Calculated properties

CsCl-type ScPt | r²SCAN | width of the transparency window above the lowest plasmon: 0.00 eV | hyperbolic bandwidth: 0.00 eV | CIE 1976 a,b chroma: 50 | lightness in CIE L*a*b* colour space: 79 | color coordinate a*: -7 | colour coordinate b*: 49
sodium indium hydride Na4In2H (Cmmm, #65) | r²SCAN+rVV10 | width of the transparency window above the lowest plasmon: 0.00 eV | hyperbolic bandwidth: 0.00 eV | CIE 1976 a,b chroma: 9 | lightness in CIE L*a*b* colour space: 69 | color coordinate a*: -4 | colour coordinate b*: -8
intermetallic Li15Cu8Sn6 (R-3m, #166) | r²SCAN | width of the transparency window above the lowest plasmon: 0.00 eV | hyperbolic bandwidth: 0.00 eV | CIE 1976 a,b chroma: 46 | lightness in CIE L*a*b* colour space: 79 | color coordinate a*: 3 | colour coordinate b*: 46
2H-TaS2 (P63/mmc) | r²SCAN | width of the transparency window above the lowest plasmon: 0.27 eV | hyperbolic bandwidth: 0.46 eV | CIE 1976 a,b chroma: 8 | lightness in CIE L*a*b* colour space: 56 | color coordinate a*: 2 | colour coordinate b*: -8
mercury tin fluoride Hg2SnF3 (R-3m, #166) | r²SCAN+rVV10 | width of the transparency window above the lowest plasmon: 0.25 eV | hyperbolic bandwidth: 2.56 eV | CIE 1976 a,b chroma: 15 | lightness in CIE L*a*b* colour space: 81 | color coordinate a*: -5 | colour coordinate b*: 15
Lu2C2IBr (Cm, #8) | r²SCAN+rVV10 | width of the transparency window above the lowest plasmon: 0.55 eV | hyperbolic bandwidth: 2.01 eV | CIE 1976 a,b chroma: 24 | lightness in CIE L*a*b* colour space: 60 | color coordinate a*: 5 | colour coordinate b*: 23
CaAc2Te7 (Cmmm) | r²SCAN+rVV10 | width of the transparency window above the lowest plasmon: 0.00 eV | hyperbolic bandwidth: 1.97 eV | CIE 1976 a,b chroma: 43 | lightness in CIE L*a*b* colour space: 71 | color coordinate a*: 16 | colour coordinate b*: 40
CuS (copper(II) sulfide) (P-6m2, #187) | r²SCAN | width of the transparency window above the lowest plasmon: 0.47 eV | hyperbolic bandwidth: 0.90 eV | CIE 1976 a,b chroma: 17 | lightness in CIE L*a*b* colour space: 52 | color coordinate a*: -4 | colour coordinate b*: -16
potassium molybdenum sulfide KMo3S3 (P6_3/m, #176) | r²SCAN+rVV10 | width of the transparency window above the lowest plasmon: 1.19 eV | hyperbolic bandwidth: 0.49 eV | CIE 1976 a,b chroma: 9 | lightness in CIE L*a*b* colour space: 67 | color coordinate a*: 0.00 | colour coordinate b*: -9
lithium copper sulfide LiCuS4 (Pna2_1, #33) | r²SCAN | width of the transparency window above the lowest plasmon: 0.00 eV | hyperbolic bandwidth: 0.00 eV | CIE 1976 a,b chroma: 24 | lightness in CIE L*a*b* colour space: 41 | color coordinate a*: 24 | colour coordinate b*: -2
intermetallic CsRbAu (Cmcm, #63) | r²SCAN | width of the transparency window above the lowest plasmon: 1.32 eV | hyperbolic bandwidth: 0.00 eV | CIE 1976 a,b chroma: 19 | lightness in CIE L*a*b* colour space: 30 | color coordinate a*: 19 | colour coordinate b*: 3